Calculated properties

DFT (r2SCAN) predicts that a (110)-oriented Y3InO surface [#221] (outermost layer half a layer of Y, subsurface YInO) has a surface energy of 1.19 J/m².
DFT (r2SCAN) predicts that a (001)-oriented beta′-molybdenum trioxide surface (outermost layer half a layer of O, subsurface Mo2O3, O, O, Mo2O3 and 4 O) has a surface energy of 0.29 J/m².
DFT (r2SCAN) predicts that a (212)-oriented Ag2BiS3 surface [#2] (outermost layer Ag2BiS3, subsurface Ag2BiS3) has a surface energy of 0.40 J/m².
r²SCAN+rVV10 predicts that the (110) surface of La4PSe3 [Cmmm] (ending in half a plane of Se over 2 La) has a surface energy of 1.28 J/m².
r²SCAN+rVV10 predicts that a (10-10)-oriented hexagonal lanthanum bromide surface [#176] (outermost layer Br, subsurface Br and La) has a surface energy of 0.23 J/m².
DFT (r2SCAN) gives the (101) surface of LaMnSiN [P4/nmm] (ending in La over Mn) a surface energy of 1.49 J/m².
r²SCAN+U predicts that a (001)-oriented beta-nickel oxalate surface (outermost layer O, subsurface O and C) has a surface energy of 0.36 J/m².
DFT (r2SCAN) predicts that the (11-20) surface of Sn6SiO8 [P63mc] (ending in 2 Sn over O) has a surface energy of 0.23 J/m².
r²SCAN+rVV10 predicts that a (001)-oriented BaBAsS4 surface [#62] (outermost layer Ba, subsurface 2 S) has a surface energy of 0.32 J/m².
DFT (r2SCAN) gives a (11-20)-oriented LiSr3SbO6 surface [#167] (outermost layer 2 Sr, subsurface 2 O) a surface energy of 1.07 J/m².
r²SCAN+rVV10 gives a (331)-oriented surface of Rb2SnCl6 (rubidium hexachlorostannate) [#225] (outermost layer 2 Cl (out of RbCl3), subsurface RbCl (out of RbCl3) and Sn) a surface energy of 0.20 J/m².
DFT (r2SCAN) predicts that a (100)-oriented IrSn2 surface [#225] (outermost layer half a layer of Sn, subsurface Ir) has a surface energy of 1.35 J/m².
DFT (r2SCAN) gives a (010)-oriented SrIr2B2 surface [#70] (outermost layer B, subsurface SrIr2) a surface energy of 1.78 J/m².
r²SCAN+rVV10 predicts that a (010)-oriented β-K2SO4-type cesium tetrachlorozincate surface (outermost layer half a layer of Cl, subsurface Cs2ZnCl2 and 2 Cl) has a surface energy of 0.22 J/m².
DFT (r2SCAN) predicts that a (001)-oriented La2Ni5B4 surface [#12] (outermost layer half a layer of Ni, subsurface La) has a surface energy of 1.32 J/m².
DFT (r2SCAN) gives a (0001)-oriented Na2GeTeO6 surface [#163] (outermost layer Na, subsurface 3 O) a surface energy of 0.37 J/m².
r²SCAN+U gives a (11-20)-oriented delafossite cuprous chromite surface (outermost layer CuCrO2, subsurface CuCrO2) a surface energy of 1.59 J/m².
DFT (r2SCAN) gives a (113)-oriented La2IrIn8 surface [#123] (outermost layer 2 In, subsurface LaIn) a surface energy of 0.85 J/m².
DFT (r2SCAN) gives the (112) surface of Ta7Mo [C2/m] (ending in Ta7Mo over Ta7Mo) a surface energy of 2.63 J/m².
r²SCAN+rVV10 predicts that the (111) surface of SrYScTe4 [P2/m] (ending in Te over SrYScTe2) has a surface energy of 0.44 J/m².
DFT (r2SCAN) gives a (20-21)-oriented ordered Ge0.75Si0.25O2 surface [#154] (outermost layer O, subsurface 3 O) a surface energy of 1.22 J/m².
DFT (r2SCAN) predicts that the (100) surface of Ti2ON [P4/mmm] (ending in half a plane of TiO over TiN) has a surface energy of 2.00 J/m².
DFT (r2SCAN) predicts that a (001)-oriented PrRe4Si2 surface [#65] (outermost layer half a layer of PrRe2, subsurface Re2Si2) has a surface energy of 2.80 J/m².
DFT (r2SCAN) predicts that a (100)-oriented Ti3B2 surface [#127] (outermost layer Ti, subsurface B) has a surface energy of 2.62 J/m².
r²SCAN+rVV10 gives a (001)-oriented Nd2BiN surface [#129] (outermost layer Nd, subsurface Bi) a surface energy of 0.48 J/m².
r²SCAN+rVV10 predicts that a (10-2)-oriented Bi3SbTe6 surface [#11] (outermost layer Te, subsurface Te and SbTe2) has a surface energy of 0.21 J/m².
DFT (r2SCAN) predicts that a (10-17)-oriented Sc4SeS2 surface [#166] (outermost layer Sc, subsurface S) has a surface energy of 0.72 J/m².
DFT (r2SCAN) gives a (111)-oriented SmRh3C surface [#221] (outermost layer half a layer of C, subsurface SmRh3) a surface energy of 1.74 J/m².
DFT (r2SCAN) predicts that a (001)-oriented surface of LaOBr (lanthanum oxybromide) [#129] (outermost layer Br, subsurface La) has a surface energy of 0.09 J/m².
DFT (r2SCAN) predicts that the (010) surface of BaPt2Sn2 [P21/m] (ending in BaPt2Sn2 over BaPt2Sn2) has a surface energy of 0.82 J/m².
DFT (r2SCAN) gives a (01-12)-oriented surface of MgSnF6 (magnesium hexafluorostannate) [#148] (outermost layer half a layer of F, subsurface 2 F and MgSn) a surface energy of 0.47 J/m².
DFT (r2SCAN) predicts that a (0001)-oriented ScMn6Ge6 surface [#191] (outermost layer half a layer of Ge, subsurface Ge) has a surface energy of 1.66 J/m².